the As_Si defect coordinated to 1 Ti and 4 Si at site 2 in plane 2 of Si/a-Ti0.50Si0.50 junction sample 7 was studied in HSE06 with spin–orbit coupling, where its segregation energy from the bulk equals -0.83 eV and its shift of the electron barrier equals -0.170 eV.